Relaxed structures from a DFT study of the gas-phase oxygen transfer Ir(hfac)(CO)2 + N2O → IrO(hfac)(CO)2 + N2; hfac: hexafluoroacetylacetonate

They can include metastable forms and fragments. Learned potentials proposed many of the starting structures.

A free molecule (7 C, 6 F, 1 H, 1 Ir and 5 O atoms, singlet), relaxed in ωB97X-D3(BJ):
20
pbc="F F F"
Ir 1.801 0.137 -1.127
C 2.386 1.131 -2.609
O 2.739 1.74 -3.498
C 0.892 -1.213 -2.214
O 0.536 -2.094 -2.834
O 3.377 0.337 -0.355
O 1.308 -0.914 0.622
C 0.217 -0.813 1.236
C -0.913 -0.04 0.922
H -1.762 -0.078 1.598
C -0.986 0.818 -0.179
O -0.145 1.017 -1.097
C -2.256 1.681 -0.368
F -1.93 2.98 -0.354
F -2.823 1.4 -1.55
F -3.169 1.47 0.59
C 0.184 -1.685 2.515
F 0.36 -2.973 2.184
F 1.165 -1.319 3.345
F -0.981 -1.583 3.174

A free molecule (7 C, 6 F, 1 H, 1 Ir and 5 O atoms, triplet), relaxed in ωB97X-D3(BJ):
20
pbc="F F F"
Ir 0.555 0.181 2.091
C 0.534 -0.888 3.644
O 0.522 -1.547 4.567
C -1.136 1.027 2.537
O -2.079 1.594 2.814
O 2.362 -0.266 1.745
O -0.406 -1.316 0.692
C -0.418 -1.152 -0.543
C -0.017 -0.027 -1.299
H -0.116 -0.078 -2.38
C 0.491 1.142 -0.747
O 0.726 1.44 0.464
C 0.845 2.314 -1.69
F 2.139 2.631 -1.566
F 0.113 3.392 -1.365
F 0.607 2.029 -2.979
C -1.028 -2.349 -1.322
F -0.691 -3.508 -0.755
F -2.37 -2.242 -1.305
F -0.632 -2.377 -2.604

The products' complex (7 C, 6 F, 1 H, 1 Ir, 2 N and 5 O atoms, singlet), relaxed in ωB97X-D3(BJ):
22
pbc="F F F"
Ir 1.356 0.306 -1.519
C 2.944 -0.453 -2.145
O 3.923 -0.925 -2.478
C 1.626 1.834 -2.556
O 1.777 2.789 -3.154
O -0.566 0.954 -1.048
C -1.246 0.487 -0.096
C -0.977 -0.633 0.699
H -1.663 -0.872 1.508
C 0.061 -1.521 0.414
O 0.961 -1.426 -0.467
C 0.145 -2.851 1.197
F 1.377 -3.025 1.685
F -0.134 -3.874 0.373
F -0.721 -2.892 2.219
C -2.583 1.232 0.121
F -2.452 2.539 -0.107
F -3.053 1.063 1.365
F -3.497 0.743 -0.739
N -0.018 2.469 1.989
N 0.742 2.997 2.566
O 1.996 1.059 0.174
